DFT results

Mg4Nb2O9 (space group P63/m)
functional: LC-ωPBE
calculated smallest direct gap: 11.26 eV

SnMnNa₂Se₄ (space group I4̄, no. 82), uniaxial strain ∥ [001]: -1.2%
functional: DFT-PBEsol
volume: 28.0 Å³ per atom

W6AgSe8 (space group R-3)
functional: PET-OMat-S (machine-learned potential)
remark: without LO-TO splitting
highest zone-center phonon: 280 cm⁻¹

Al<sub>4</sub>PtCo<sub>2</sub> (space group #160), R3m chemical order, 75% hetero-pairs
functional: DFT-r2SCAN
density of states within about 0.4 eV of the Fermi level: 0.432 states/eV per atom
energy relative to the R-3m order with 100% unlike pairs: -29.14 meV/atom

AlCo<sub>2</sub>Ta<sub>2</sub> (space group #127)
functional: TPSS
remark: doubtful: it includes the strain energy of another functional's geometry
formation energy: -0.28 eV per atom

SnIrMnHf (space group #216)
functional: SCAN
volume: 15.8 Å³ per atom

Ga<sub>5</sub>InFe<sub>2</sub>Y<sub>8</sub> (space group #139)
functional: PET-OMat-S (machine-learned potential)
volume: 22.5 Å³ per atom

Ga<sub>2</sub>IrBa (space group #166)
functional: BEEF-vdW
density of states within about 0.2 eV of the Fermi level: 0.716 states/eV per atom
mean Fermi velocity: 5.089 10⁵ m/s

AlNbTiC (space group #164), P-3m1 chemical order, 17% hetero-pairs
functional: DFT-PBEsol
formation energy: -0.69 eV per atom

AlB2-type MnB2 (space group P6/mmm)
functional: HISS
magnetic moment: 0.00 μB per atom
lab value: saturation moment per atom 0.19 μB (per Mn atom, corrected for Mn3B4 impurity)

SrO (space group #194)
functional: DFT-HSE06
density: 4.228 g/cm³
mean distance to the nearest neighbour: 2.467 Å
lattice constant a: 4.273 Å
lattice constant c: 5.147 Å
shortest distance from Sr to another atom: 2.467 Å
lab value: SrO (Fm-3m): density 5.009 g/cm³ (298 K)

Zn<sub>2</sub>Co<sub>3</sub>B<sub>2</sub> (space group #65), NSP calculation
functional: DFT-PBEsol
energy relative to the ferromagnetic start: 2.82 meV per Co atom

NbHfCSi (space group #160)
functional: DFT-r2SCAN
volume: 14.8 Å³ per atom

Cu<sub>4</sub>AgU (space group #216)
functional: PET-OMat-S (machine-learned potential)
remark: not the ground state
volume: 15.2 Å³ per atom

ZrNa<sub>2</sub>Cs<sub>2</sub>Se<sub>4</sub> (space group #21)
functional: DD-RSH-CAM
calculated smallest direct gap: 4.708 eV

NiIr<sub>3</sub>Si<sub>2</sub> (space group #72)
functional: vdW-DF-cx
remark: doubtful: it includes the strain energy of another functional's geometry
formation energy: -0.38 eV per atom